1. interstitial Cl in amorphous In-Ga-Zn oxide (In:Ga:Zn = 3:2:1), mean over sites: HISS (remark: a learned potential made the glass; not checked against measurements; a lower hop is often missed; one hop doesn't show how mobile it is) lowest single-hop barrier (charge -1, Cl moves to another place) 1.41 eV
2. O2_i molecule in a-In-Ga-Zn-O at an In:Ga:Zn atomic ratio of 1:2:1, averaged over sites neighbouring voids: HSE06 (relaxed in HSE06) (remark: a learned potential made the glass; not checked against measurements; it may sooner change its charge at most sites; a lower hop is often missed; one hop doesn't show how mobile it is; the sites that gave a value needn't be typical) lowest single-hop barrier (charge 0, O2 moves to another place) 2.16 eV
3. interstitial O in amorphous In-Ga-Zn oxide (In:Ga:Zn = 1:1:4), mean over sites: HSE06 (relaxed in HSE06) (remark: a learned potential made the glass; not checked against measurements; it may sooner change its charge at most sites; a lower hop is often missed) lowest single-hop barrier (charge 0, the O-O bond passes to another pair of O) 1.39 eV
4. oxygen vacancy in amorphous In–Ga–Zn–O (In:Ga:Zn = 2:1:1), average over 4 sites, each O site surrounded by 1 In + 2 Ga: HSE06 (remark: a learned potential made the glass; not checked against measurements) lowest single-hop barrier (charge +2, the vacancy moves) 0.63 eV
5. fluorine interstitial defect in a-In-Zn-O, In/Zn = 1/2, averaged over sites: r2SCAN (remark: a learned potential made the glass; not checked against measurements; a lower hop is often missed; one hop doesn't show how mobile it is) lowest single-hop barrier (charge -1, F moves to another place) 0.97 eV
6. F_i defect in amorphous In-Ga-Zn oxide, cation ratio In:Ga:Zn = 2:3:1, averaged over sites: HSE06 (remark: a learned potential made the glass; not checked against measurements; a lower hop is often missed; one hop doesn't show how mobile it is) lowest single-hop barrier (charge -1, F moves to another place) 1.09 eV
7. Cl_i defect in amorphous In-Ga-Zn oxide, cation ratio In:Ga:Zn = 5:1:3, averaged over sites: HISS (remark: a learned potential made the glass; not checked against measurements; a lower hop is often missed; one hop doesn't show how mobile it is) lowest single-hop barrier (charge -1, Cl moves to another place) 1.77 eV
8. interstitial F in amorphous In-Ga-Zn oxide (In:Ga:Zn = 2:1:3), mean over sites: HSE06 (relaxed in HSE06) (remark: a learned potential made the glass; not checked against measurements; a lower hop is often missed; one hop doesn't show how mobile it is) lowest single-hop barrier (charge -1, F moves to another place) 0.94 eV
9. amorphous In2O3 containing one interstitial N2 molecule, averaged over sites neighbouring voids: HSE06 (remark: a learned potential made the glass; not checked against measurements; a lower hop is often missed; one hop doesn't show how mobile it is; the sites that gave a value needn't be typical) lowest single-hop barrier (charge 0, N2 moves to another place) 1.48 eV
10. interstitial H in amorphous In-Sn oxide (In:Sn = 5:1), mean over sites: HISS (remark: a learned potential made the glass; not checked against measurements; in r2SCAN it would probably ionise first at most sites; a larger cell would probably lower r2SCAN's barrier at some sites) lowest single-hop barrier (charge -1, H moves among the metals) 0.94 eV
11. fluorine interstitial defect in a-In-Zn-O, In/Zn = 2/1, averaged over sites: DD-PBE0 (remark: a learned potential made the glass; not checked against measurements; a lower hop is often missed; one hop doesn't show how mobile it is) lowest single-hop barrier (charge -1, F moves to another place) 0.99 eV
12. V_O-2H complex in a-InGaO with In:Ga = 1:1, averaged over sites: HSE06 (remark: a learned potential made the glass; not checked against measurements) lowest single-hop barrier (charge 0, H moves among the metals) 1.05 eV
13. an O vacancy in amorphous Ga-Sn-Zn oxide (Ga:Sn:Zn = 1:2:4), mean over sites: DD-PBE0 (remark: a learned potential made the glass; not checked against measurements; in r2SCAN it would probably ionise first at most sites; a larger cell would probably lower r2SCAN's barrier at most sites) lowest single-hop barrier (charge 0, the vacancy moves) 1.54 eV
14. N2_i molecule in a-In-Ga-Zn-O at an In:Ga:Zn atomic ratio of 4:1:1, averaged over sites neighbouring voids: r2SCAN (remark: a learned potential made the glass; not checked against measurements; a lower hop is often missed; one hop doesn't show how mobile it is) lowest single-hop barrier (charge 0, N2 moves to another place) 1.90 eV
15. H_i defect in amorphous Al-Sn-Zn oxide, cation ratio Al:Sn:Zn = 1:2:4, averaged over sites: HISS (remark: a learned potential made the glass; not checked against measurements; in r2SCAN it would probably ionise first at some sites) lowest single-hop barrier (charge -1, H moves among the metals) 0.79 eV
16. an interstitial N2 molecule in amorphous Ga-Zn oxide (Ga:Zn = 1:2), mean over sites beside voids: HISS (remark: a learned potential made the glass; not checked against measurements; a lower hop is often missed; one hop doesn't show how mobile it is) lowest single-hop barrier (charge 0, N2 moves to another place) 1.69 eV
17. interstitial H in amorphous In-Sn-Zn oxide (In:Sn:Zn = 3:1:2), mean over sites: DD-PBE0 (remark: a learned potential made the glass; not checked against measurements; in r2SCAN it would probably ionise first at some sites; a larger cell would probably lower r2SCAN's barrier at some sites) lowest single-hop barrier (charge -1, H moves among the metals) 0.82 eV
18. an O vacancy holding one H in amorphous In-Ga-Sn-Zn oxide (In:Ga:Sn:Zn = 2:1:1:2), mean over sites: HSE06 (remark: a learned potential made the glass; not checked against measurements) lowest single-hop barrier (charge +1, H moves among the metals) 1.52 eV
19. O vacancy with one H inside, in amorphous InAlO (cation ratio In:Al = 2:1), averaged over sites: DD-PBE0 (remark: a learned potential made the glass; not checked against measurements) lowest single-hop barrier (charge +1, from H on metal to a hydroxyl) 1.15 eV
20. F_O defect in a-In-Ga-Zn-O with a cation ratio of In:Ga:Zn = 3:1:2, averaged over sites: HISS (remark: a learned potential made the glass; not checked against measurements; a lower hop is often missed; one hop doesn't show how mobile it is; the sites that gave a value needn't be typical) lowest single-hop barrier (charge +1, F moves to another place) 1.15 eV
21. O-vacancy defect in an a-In-W-O film composition of In:W = 5:1 (atomic), averaged over sites: HSE06 (remark: a learned potential made the glass; not checked against measurements) lowest single-hop barrier (charge +2, the vacancy moves) 0.64 eV
22. oxygen interstitial defect in a-Ga-Zn-O, Ga/Zn = 1/5, averaged over sites: r2SCAN (remark: a learned potential made the glass; not checked against measurements; it may sooner change its charge at some sites; a lower hop is often missed) lowest single-hop barrier (charge -2, the spare oxide ion moves on) 0.73 eV